Simulation summary

BaPt₅ [P6/mmm] / DFT (r2SCAN) / volume 19.4 Å³ per atom
NaCr2H6 [Fm-3m] / DFT (r2SCAN) / volume 10.0 Å³ per atom